First-principles data

According to PBEsol + Landauer transport, the symmetric tilt boundary on the (11-23) plane of hcp ruthenium, rotation axis [1-100] (remark: the same calculation in r2SCAN missed its lab check) has a specific resistance of 0.647 fΩ m², a mean electron reflection probability of 52.8 % and a Landauer conductance per area of 0.8167 ×10¹⁵ S/m².
At the r²SCAN + Landauer transport level, the Σ29 (730)[001] symmetric tilt grain boundary in fcc Al (remark: this method missed its lab check) shows a specific resistance of 0.396 fΩ m², a mean electron reflection probability of 36.0 % and a Landauer conductance per area of 0.9110 ×10¹⁵ S/m².
At the LAK + Landauer transport level, the fcc Rh(111) / 4 atomic planes of W2N (fcc metal with ordered N in half of its octahedral holes)(001) / fcc Rh(111) junction (films in order from the bottom, supercell of 15/5/15 surface cells, strained ≤ 2% to match, close-packed rows of each film at 4° then 4° to those of the film below, no misorientation between the two leads) (remark: the same calculation in r2SCAN missed its lab check on sharp joins of pure metals; an idealized interface; a layer is distorted or partly rebuilt; a lower structure may exist) shows a specific resistance of 2.82 fΩ m², a mean electron reflection probability of 86.4 % and a Landauer conductance per area of 0.3061 ×10¹⁵ S/m².
At the LAK + Landauer transport level, the Σ29 (423)[11-2] symmetric tilt grain boundary in bcc Ta (remark: the same calculation in r2SCAN missed its lab check) shows a specific resistance of 0.753 fΩ m², a mean electron reflection probability of 55.2 % and a Landauer conductance per area of 0.7335 ×10¹⁵ S/m².